Computed values

GAM predicts that Mg$_4$CuIn in C2/c (remark: doubtful: it includes the strain energy of another functional's geometry) has an E$_{form}$ of 0.08 eV/atom.